{"compound": "monoclinic HfO2(001) hydroxylated to 7.6 bridged OH groups/nm²", "system": "surface Hf atom (bonded to 6 O, and to O of the adsorbate; 1.0 Å below the adsorbate-free surface's top heavy atom) beside the adsorbed product of the step O-Hf(NMe2)3* + H2O → O-Hf(NMe2)2(OH)* + HNMe2 (earlier: Hf(NMe2)4 binds at O-H and loses NMe2 as HNMe2), θ = 0.95 nm⁻²", "method": "r2SCAN ΔSCF on r2SCAN+rVV10 geometries", "remark": "its lab check passed, but had no case like this; the product may have lower forms; less sure for a transition metal in a compound", "Hf 4f7/2 chemical shift referenced to the substrate's own Hf 4f7/2 line [eV]": -0.07, "initial-state component of the Hf 4f7/2 binding energy shift with respect to the substrate line [eV]": -0.23, "final-state relaxation term in BE(Hf 4f7/2) − BE(substrate Hf 4f7/2) [eV]": 0.16}